DFT (PBEsol) run on Na2Al2SSe3 (C2), neutral O interstitial, 48-atom cell finished: largest shift of a host atom = 1.052 Å
hybrid DFT (HSE06) run on rhombohedral Li2PbF6 (R3), neutral Li self-interstitial (Li_i), periodic cell with 36 atoms finished: largest shift of a host atom = 0.469 Å
DFT (r2SCAN) run on orthorhombic NbTi3O8 (Pmm2), neutral Ti self-interstitial (Ti_i), periodic cell with 24 atoms finished: largest shift of a host atom = 0.433 Å
rVV10 run on hexagonal TaV3Te8 (P-6m2), neutral vanadium self-interstitial, periodic cell with 36 atoms finished: largest shift of a host atom = 0.102 Å
DFT (r2SCAN) run on triclinic ordered Sn0.5Ge2.5C (P1), neutral Sn monovacancy (V_Sn), periodic cell with 32 atoms finished: largest shift of a host atom = 0.661 Å
DFT (r2SCAN) run on monoclinic CaLaN4 (C2), neutral H at an interstitial site (H_i), periodic cell with 24 atoms finished: largest shift of a host atom = 0.171 Å
DFT (PBEsol) run on tetragonal In10Sn4Bi (I4/m), neutral Bi self-interstitial (Bi_i), periodic cell with 30 atoms finished: largest shift of a host atom = 2.806 Å
DFT (r2SCAN) run on tetragonal Sc3Pd12Al (P4/mmm), neutral B at an interstitial site (B_i), periodic cell with 32 atoms finished: largest shift of a host atom = 0.106 Å
DFT (r2SCAN) run on rhombohedral HgZn2S2Se (R3m), neutral S self-interstitial (S_i), periodic cell with 24 atoms finished: largest shift of a host atom = 0.346 Å
r2SCAN+D3(BJ) run on trigonal Bi2SbSe3 (P-3m1), neutral Bi self-interstitial (Bi_i), periodic cell with 36 atoms (remark: doubtful: the result may have an error that comes from the set-up or the analysis) finished: largest shift of a host atom = 2.392 Å
DFT (r2SCAN) run on tetragonal BaVO2H (P4/mmm), neutral O self-interstitial (O_i), periodic cell with 30 atoms finished: largest shift of a host atom = 0.987 Å
DFT (r2SCAN) run on In2AlAs3 (P21), neutral As interstitial, 48-atom cell finished: largest shift of a host atom = 0.997 Å